Calculated properties

| formula | case | method | remark | calculated change in Eg with doping (host-like valence edge to host-like conduction edge) [eV] |
|---|---|---|---|---|
| In2O3 (Ia-3) with Mo on 3.12% of the In sites (9.5×10²⁰ cm⁻³) | periodic array of neutral dopants, site beside 6 O, at the undoped r2SCAN lattice, site symmetry -3, no spin-orbit coupling | HSE06 on r2SCAN geometries | this method missed its lab check; another form is close in energy, and other methods may prefer it; other states lie between the host-like edges | 0.135 |
| InAlP2 (P-4m2) with a substitutional Cd concentration of 6.8×10²⁰/cm³ (6.25% of Al lattice sites) | ordered alloy, periodically repeated neutral dopants, lattice constants fixed at the undoped r2SCAN values, no SOC | LAK on r2SCAN geometries | the same calculation in HSE06 missed its lab check | -0.019 |